DFT results

Within DFT-PBEsol, orthorhombic ZrSrO₃ (Cmcm, #63) is found to have a calculated Eg (direct) of 3.551 eV.
Within r2SCAN+D3(BJ), triclinic In₄TeSeS₂ (P1, #1) (Cm site ordering, fraction of unlike pairs = 30%) is found to have a mean atomic volume of 30 Å³ per atom.
A sheet of NbWTe4 (+2% uniaxial strain in its plane, at right angles to a shortest lattice vector, other dimensions held) was studied in WC, where its workfunction equals 5.0 eV.
tetragonal Ir₈Ge (I4/mmm, #139) was studied in DFT-r2SCAN, where its D(E) averaged from about 0.2 eV below to about 0.2 eV above EF equals 1.137 states/eV per atom.
orthorhombic CSe₂ (Cmce, #64) (at 0.5 GPa) was studied in DFT (LDA) (remark: doubtful: it relaxed to a cell whose proportions differ from the given one's by over 8%), where its modulus of rigidity (Hill average) equals 6.97 GPa, its modulus of elasticity (Hill average) equals 18.27 GPa and its isotropic Poisson ratio (VRH) equals 0.310.
Within PBEsol+SOC, Cr4Zn2CP (P-3m1) (remark: doubtful) is found to have a highest spin magnetic moment among all atomic sites of 0.038 Bohr magnetons.
Within DFT-r2SCAN, rhombohedral Ni₂IrSi₄ (R-3m, #166) is found to have a mean atomic volume of 13 Å³ per atom.
BaHfP2 (R-3m) was studied in DFT-PBEsol, where its heat of formation equals -1.2 eV per atom.